Simulation summary

r²SCAN gives a nearest-neighbor S_{O}–Sn_{Si} pair in α-quartz silica (spin magnetic moments of 0 and 1 μB in charge states +2 and +1, respectively, metastable in charge state +1) (remark: it has rearranged away from the named sites; one charge is never the lowest (negative U); such values missed their lab check) a Franck–Condon relaxation energy in charge state +2 after a vertical transition from charge state +1 of 1.38 eV and a Franck–Condon relaxation energy in charge state +1 after a vertical transition from charge state +2 of 1.78 eV.

GGA-PBEsol predicts that polar orthorhombic (Pca21) Hf0.5Zr0.5O2 with Al on 6.25% of the cation sites and Cl on 3.12% of the anion sites (stress-free, one quasi-random Hf15Zr15Al2O62Cl2 cell, single domain, axis 1 the long one and 3 along the polarization as counted from fluorite) (remark: not checked against measurements) has a piezoelectric tensor element e33 of -1.86 C m⁻², a piezoelectric tensor element e31 of -2.60 C m⁻², a piezoelectric tensor element e32 of -2.07 C m⁻², a piezoelectric tensor element e15 of -0.46 C m⁻² and a piezoelectric tensor element e24 of 0.53 C m⁻².

HSE predicts that the Co_{i} defect in normal spinel magnesium aluminate (remark: a lower state may be missing; less sure for a partly filled d or f shell; the host's gap may be too narrow; this method missed its lab check) has a (+3/+2) level relative to the valence band maximum of 0.92 eV, a (+3/+2) level's depth below the conduction band minimum of 6.26 eV, a (+2/+1) level relative to the valence band maximum of 3.90 eV, a (+2/+1) level's depth below the conduction band minimum of 3.28 eV, a (+1/0) level relative to the valence band maximum of 6.34 eV and a (+1/0) level's depth below the conduction band minimum of 0.85 eV.

RPBE//r2SCAN+rVV10 gives the removal of one surface atom as SiF(g) on F-terminated Si(111) with one F per top-layer Si atom (surface area of 1.15 nm² per cell) (remark: not checked against measurements; an upper bound) a removal energy at the easiest site found, with any ligands taken from the surface of 4.98 eV.

HSE predicts that a nearest-neighbor La_{Hf}–La_{Hf} pair in ferroelectric orthorhombic hafnium oxide (charge -1, spin 1/2, about C1 symmetry, nucleus: O with 3 Hf at 2.13 to 2.23 Å and 1 O at 2.25 Å, with the most spin) (remark: this charge is never the stable one; the defect's images may have set the spin's place; the electron may be partly the host's own) has a ¹⁷O isotropic hyperfine coupling constant of -60.4 MHz, a ¹⁷O dipolar hyperfine coupling T (A∥ = a_iso + 2T) of -85.4 MHz, a CQ(¹⁷O) of -7.94 MHz, an EFG asymmetry (Vxx − Vyy)/Vzz of 0.09, a spin density integrated over the atom's Voronoi cell of 0.531 electrons and a net s-electron spin within the atom's projector augmented-wave sphere of 0.011 electrons.

HSE06 on r2SCAN+rVV10 geometries gives 2H-MoSe2 (P63/mmc) with O on 6.25% of the Se sites (2.0×10²¹ cm⁻³) (bulk layered crystal, periodic array of neutral dopants, at the undoped r2SCAN+rVV10 lattice, no spin-orbit coupling) (remark: not checked against measurements) a CB group velocity divided by that of the pristine host, corrected for supercell folding and taken at the level one electron per impurity atom would reach of 0.85, a fraction of spectral weight remaining in the unfolded conduction band at the one-electron-per-dopant filling level of 86 %, an O-derived fraction of the conduction band (CB) at the nominal Fermi level for one electron per impurity of 1.0 % and a projected weight of the undoped conduction band on the atom to be replaced, at the level one electron per dopant would reach of 1.1 %.

r2SCAN molecular dynamics gives the recoil ejection of S from the surface of (111)-oriented copper with 13.7 × 10¹⁴ sulfur atoms/cm² added to its bare surface (0.66 nm² slab at 0 K, outermost S launched along the outward normal, 4 bonds to substrate Cu) (remark: this method missed its lab check on differences between elements' cohesive energies) a recoil energy at the ejection threshold of 7.30 eV and a threshold recoil energy as a multiple of the removal energy without relaxation of 1.09.

r²SCAN predicts that a nearest-neighbor Ca_{Al}–Ge_{Al} pair in 2H-aluminum nitride (charge 0, atom: Ge with 4 N at 1.81 to 1.89 Å, part of the defect) has a ground-state Bader charge of Ge of 2.03 e.

r²SCAN predicts that an In atom (bonded to 5 O; 3.81 Å from the defect) at an O vacancy with one H 2.3 Å away (charge -1; as H on metal; the missing O was bonded to 1 In and 2 Zn; the metals nearest to the vacant site are Zn at 1.5 Å, Zn at 1.6 Å, In at 1.8 Å, In at 3.0 Å and In at 3.7 Å) in amorphous InZnO_x (In/Zn = 5/1) (remark: such values missed their lab check, which had only other elements; a learned potential made the glass; it may ionize in a larger cell; metals trap two of the electrons, and in HSE06 such forms are almost never as stable as charge +1) has a C_Q(¹¹⁵In) of 139 MHz and an electric-field-gradient (EFG) asymmetry η of 0.74.

HSE06 on r2SCAN geometries gives a Ga atom (neighbours O at 1.77, 1.83 and 1.88 Å; nearest metal In at 2.85 Å; 2.5 Å from the defect) at an O vacancy holding one H (charge 0; as H on metal; the missing O was bonded to 1 In, 1 Ga and 2 Zn; nearest metals Zn at 2.0 Å, Zn at 2.0 Å, Ga at 2.5 Å, In at 2.6 Å and Ga at 3.3 Å) in InGaZnO4 with an amorphous structure (remark: a learned potential made the glass; this form is never the stable one in HSE06) a s-channel spin population in the atom's projector augmented-wave sphere of 0.023 electrons, a np↑ − np↓ within the atomic PAW sphere of 0.050 electrons and an on-site d spin population (PAW sphere) of 0.019 electrons.

LAK on r2SCAN geometries gives a Zn atom (bonded to 5 O; 3.91 Å from the defect) at an O vacancy holding two H (charge +2; as one H on metal and a hydroxyl; the missing O was bonded to 1 Ga and 3 Zn; nearest metals Ga at 1.7 Å, Zn at 2.3 Å, Zn at 2.8 Å, Zn at 3.0 Å and Zn at 3.4 Å) in amorphous GaZnO_x (Ga/Zn = 1/2) (remark: such values missed their lab check; a learned potential made the glass) a nuclear quadrupole coupling constant C_Q of ⁶⁷Zn of -23.6 MHz.

HSE gives Mg on Zn's site next to a vacancy of O in wurtzite ZnO [P63mc] (net spin 1 μB at charge +1 and 0 μB at charge 0) (remark: one charge is never the lowest (negative U); the pair isn't bound at some charges; such values missed their lab check) a Franck–Condon relaxation energy in charge state +1 after a vertical transition from charge state 0 of 1.09 eV, a Huang-Rhys parameter for charge state +1, from the relaxed geometry of charge state 0 of 60, an energy of the effective phonon mode at charge +1, 1D configuration coordinate for the +1/0 transition of 15 meV, a Franck–Condon relaxation energy in charge state 0 after a vertical transition from charge state +1 of 1.07 eV, a Huang-Rhys parameter for charge state 0, from the relaxed geometry of charge state +1 of 44 and an energy of the effective phonon mode at charge 0, 1D configuration coordinate for the +1/0 transition of 21 meV.

r2SCAN+rVV10 gives a single Ti adatom on Ta(110) under 3% of biaxial compression (remark: functionals disagree on its spin) a shortest adatom–Ta bond length at the global-minimum site of 2.65 Å, a had at the global-minimum site (zero at the clean surface's outermost atom) of 2.02 Å, a Bader charge at the most stable site of 0.58 e and a magnitude of the Hirshfeld atomic spin population N↑ − N↓ of the adatom at the minimum-energy site of 1.66 Bohr magnetons.

BEEF-vdW on rev-vdW-DF2 geometries predicts that an ordered monolayer of the phosphonic acid C18H39O3P (R-PO(OH)2 → RPO3H* + H*, R = octadecyl, H* on a surface anion) on bare rutile TiO2(110) (3.49 molecules per nm², 2 per cell) (remark: not checked against measurements; sensitive to the slab's thickness; protons moved, so the layer isn't quite the equation's product) has a reaction energy per molecule relative to the uncoated surface and gas-phase molecules (negative = favorable) of -2.95 eV.

harmonic transition-state theory on RPBE//rev-vdW-DF2 predicts that the reaction N2H4* → 2 NH2* on Ru(0001) precovered with 1.3 dmbd per nm² (1.59 nm² cell, dmbd: 2,3-dimethylbutadiene) has a base-10 logarithm of the forward reaction rate constant in s⁻¹ at 200 °C of 9.5, a base-10 logarithm of the forward reaction rate constant in s⁻¹ at 300 °C of 10.1, a base-10 logarithm of the forward reaction rate constant in s⁻¹ at 400 °C of 10.6 and a log10 of the backward rate constant in site⁻¹ s⁻¹ at 300 °C and unit coverages of -4.7.

r²SCAN predicts that interstitial Pd in α-quartz GeO2 [P3121] has a r_min(Pd–O), charge state q = +3 of 1.95 Å, a r_min(Pd–O), charge state q = +1 of 2.09 Å, a r_min(Pd–O), charge state q = 0 of 2.04 Å, a r_min(Pd–O), charge state q = -1 of 2.10 Å and a r_min(Pd–O), charge state q = -2 of 2.24 Å.

r2SCAN with HSE06 band edges gives the Pt_{i} defect in PZT 50/50 (Pb2ZrTiO6) [R3m] (under the most favourable growth conditions for the dopant, Δμ_Pt = 0 eV relative to the elemental phase) (remark: a lower state may be missing; not checked against measurements) an energy of formation for net charge +4 with the electron chemical potential at the VBM of -3.50 eV, an energy of formation for net charge +3 with the electron chemical potential at the VBM of -2.38 eV, an energy of formation for net charge +2 with the electron chemical potential at the VBM of -1.24 eV and an E_form (EF at midgap) of 2.64 eV.

HSE predicts that a nearest-neighbor Si_{La}–H_{i} pair in hexagonal lanthanum oxide [P-3m1] (charge +1, spin 1/2, about C1 symmetry, nucleus: La with 7 O at 2.34 to 2.75 Å, 6.74 Å from the atom with the most spin) (remark: this charge is never the stable one; probably depends on the cell's size) has a spin density integrated over the atom's Voronoi cell of 0.005 electrons, an integrated d spin density inside the atomic PAW sphere of 0.002 electrons and a Nf↑ − Nf↓ in the atom's PAW sphere of 0.002 electrons.

RPBE//rev-vdW-DF2 gives the formation of SiH2Cl* and H* from SiH3Cl* on the Ni/Si-terminated NiSi(111) slab with Ni preadsorbed at an areal density of 7.8 nm⁻² (in-plane cell area 1.16 nm²) (remark: not checked against measurements; an adsorbed state may be short-lived; it may split as it lands) a reaction energy for separately adsorbed reactants and products of -0.96 eV.

ωB97M-V//ωB97X-D3(BJ) gives the gas-phase reaction SiClI2CH3 + HI → SiClI3 + CH4 a κ_Eck at 100 °C for the highest-lying TS of 1.2, a κ_Eck at 200 °C for the highest-lying TS of 1.1, a κ_Eck at 300 °C for the highest-lying TS of 1.1 and a κ_Eck at 400 °C for the highest-lying TS of 1.1.

r2SCAN + Kubo-Greenwood on PBEsol geometries gives random substitution of rhodium by molybdenum in rhodium (Rh) [Fm-3m] (N_defects/N_sites = 2.9/100, static ions, directional average) a ρ_res of 6.3 μΩ cm and a residual resistivity per unit defect concentration of 2.2 μΩ cm per % of sites.

r²SCAN gives the B_{As} defect in cubic gallium arsenide (charge -2, Td symmetry, atom: the defect's B, with 4 Ga as neighbours) an on-site IFC along the stiffest principal axis (rest of the lattice fixed) of 13.0 eV/Å², a self-force constant along the middle principal axis with the rest of the lattice frozen of 13.0 eV/Å² and an on-site force constant along the softest direction (all other atoms fixed) of 13.0 eV/Å².

HSE06 on r2SCAN+rVV10 geometries gives In/La co-doped rocksalt AlN with 8.33% In and 8.33% La on the cation sites (zero pressure, one Al40In4La4N48 SQS) (remark: this method missed its lab check) a calculated E_gap (counting any defect levels) of 3.64 eV.

r²SCAN predicts that a nearest-neighbor Mg_{Si}–Si_{N} pair in beta-silicon nitride (N site with 3 Si ligands, mean bond length 1.73 Å, net spin moment 1 μB when the charge is 0 and 0 μB when it is -1, metastable geometry at charge -1) (remark: such values missed their lab check) has a 0 K emission peak width (FWHM) for capture of a CBM electron by the 0 charge state of 0.52 eV and an emission bandwidth at 0 K for hole capture by a center of charge -1 of 0.54 eV.

r2SCAN with semicore states predicts that an O atom (bonded to 4 Zn at 1.94 to 2.01 Å) in amorphous InZnO_x (In/Zn = 1/2) (defect-free quenched configuration #5) (remark: such values missed their lab check; a learned potential made the glass) has a NQCC C_Q for ¹⁷O of 2.08 MHz.

RPBE//r2SCAN+rVV10 gives the reaction Sn* + F* + H2O(g) → Sn(OH)* + HF(g) at a top Sn atom (originally bonded to 6 F) on SnF4(001) (1.65 nm² cell) (remark: not checked against measurements) a reaction energy of the ligand's uptake of -0.10 eV.

PBE0-D3(BJ)/SMD//B3LYP-D4 gives Si–O bond cleavage in the hafnium silicate cluster model Si(OH)3–OHf(OH)3 by F⁻ in aqueous solution (3 additional explicit water molecules, 1 M etchant, associative mechanism) (remark: this method missed its lab check; the change with temperature is unreliable; the metal has fewer neighbors than in many solids, so may react far more easily than its film; the metal may hold too few waters; forms with a further bridge, which can be much lower, were left out) a log10(k_Eyring/s⁻¹) per bond at 80 °C with 1 mol/L etchant of 3.5.

rev-vdW-DF2 gives Al(C2H5)3 adsorbed on (110)-oriented IrAl with Al/Ir termination after predeposition of 15.6 Ir atoms/nm² (in-plane cell area 1.02 nm²) (remark: a bond is so stretched that an adsorbate may be little more than its pieces; an adsorbed state may be short-lived; it may split as it lands) a closest Al(ads)–Ir(surf) contact of 2.47 Å, a closest C(ads)–Ir(surf) contact of 2.13 Å, a r_max(C–C), adsorbate-internal bonds of 1.54 Å and an aluminum–carbon bond length in the adsorbate of 1.97 Å.

optB88-vdW//rev-vdW-DF2 gives the reaction PtF6* → PtF5* + F* on Si-terminated PtSi(011) (axes b < a < c) precovered with 5.1 F per nm² (1.58 nm² cell) (remark: the same calculation in rev-vdW-DF2 missed its lab check on clean surfaces' barriers; the barrier may be too high, as the path starts above the reactants' lowest state; the surface itself rearranges; the layer rearranges into a higher form than its reference, and a lower one may exist; a lower path, on which other bonds change too, may exist; any barrier to entering the layer is left out; further bonds break past the saddle) a transition-state energy referenced to the vapour-phase reactant of -3.97 eV.

RPBE on rescaled r2SCAN geometries gives Cl trapped at a vacancy of N in Ti2N [P42/mnm] (Cl next to 6 Ti, including the vacancy's formation, Cl taken from Cl2 gas, removed N referred to the pure element) (remark: not checked against measurements) a solution energy E_sol excluding zero-point energy of 4.00 eV and a solution energy including r2SCAN zero-point energy of 4.06 eV.

HSE predicts that C on Si's site with added F near the interface of SiO2 on the polar faces of 4H-SiC (3.2 Å into the 4H-SiC from interface 1, the Si face, (0001), of 4H-SiC against SiO2) (remark: one site in one model; includes a wider rearrangement of the stack; not checked against measurements) has a F binding energy, interstitial reference 7.3 Å into the 4H-SiC (positive = bound), p-type limit with EF at the 4H-SiC VBM of 3.19 eV.

r²SCAN gives a Ga atom (neighbours O at 1.86, 1.91 and 1.92 Å; nearest metal Ga at 2.92 Å; 2.04 Å from the defect) with the most spin in its sphere at an O vacancy holding one H (charge 0; as H on metal; the missing O was bonded to 2 Ga and 1 Zn; nearest metals Ga at 1.8 Å, Ga at 2.0 Å, Zn at 2.4 Å, Ga at 3.6 Å and Ga at 3.6 Å) in amorphous Ga-Zn oxide (Ga:Zn = 2:1) (remark: not checked against measurements; a learned potential made the glass; it may ionize in a larger cell; this method's Ga and In couplings were 30 to 70% too small in two measured radicals; the isotropic part lacks core polarization; this form is never the stable one in HSE06) an isotropic component of the ⁶⁹Ga hyperfine coupling tensor of 3964 MHz, a smallest-magnitude principal value of the ⁶⁹Ga hyperfine tensor of 3895 MHz, a principal ⁶⁹Ga HFCC (middle in magnitude) of 3897 MHz and a principal ⁶⁹Ga HFCC (largest in magnitude) of 4099 MHz.